Simulation summary

Crystal; System; Method; Remark; Result
a free-standing (001) film of 10 cation layers cut from rutile (P42/mnm) GeO2; 2×2 cell, with 4 HF taken up on each face per 78 Å² cell; r2SCAN+rVV10; not checked against measurements; "mean cation q_Bader (cation layer 1 from the surface, two-face average) 2.54 e; mean cation q_Bader (cation layer 2 from the surface, two-face average) 2.61 e; mean cation q_Bader (cation layer 3 from the surface, two-face average) 2.59 e; mean cation q_Bader (cation layer 4 from the surface, two-face average) 2.59 e; mean cation q_Bader (cation layer 5 from the surface, two-face average) 2.59 e"
antipolar Pbca Hf0.5Zr0.5O2 (210) slab in vacuum (8 cation layers); indexed on a 10.0 × 5.2 × 5.1 Å cell, Hf and Zr in alternate planes, with 3 H2O taken up on each face per 73 Å² cell; r2SCAN+rVV10; "not checked against measurements; sensitive to the arrangement of H"; "mean cation q_Bader (cation layer 1 from the higher-E_vac face) 2.66 e; mean cation q_Bader (cation layer 2 from the higher-E_vac face) 2.68 e; mean cation q_Bader (cation layer 3 from the higher-E_vac face) 2.67 e; mean cation q_Bader (cation layer 4 from the higher-E_vac face) 2.67 e; mean cation q_Bader (cation layer 5 from the higher-E_vac face) 2.67 e; mean cation q_Bader (cation layer 6 from the higher-E_vac face) 2.67 e"